r²SCAN run on alpha-quartz SiO2, F–C defect pair (F_i–C_O), ground-state structure at each charge state q (remark: the supercell may bias an open shell's anisotropy; not checked against measurements) finished: lowest principal value of the elastic dipole (positive if it expands the crystal) (charge 0) = 0.8 eV, middle principal value of the elastic dipole (positive if it expands the crystal) (charge 0) = 4.1 eV, highest principal value of the elastic dipole (positive if it expands the crystal) (charge 0) = 8.0 eV
HISS run on V_O + S near the interface of a-SiO2 on a-InGaZnO4 (model 2), 0.5 Å deep in a-InGaZnO4, measured from interface 1 (remark: one site in one model; includes a wider rearrangement of the stack; a lower structure may be missing; an unsure charge correction; not checked against measurements) finished: binding energy (positive if bound) relative to a free S atom (Fermi level at the VBM of amorphous InGaZnO4) = 3.56 eV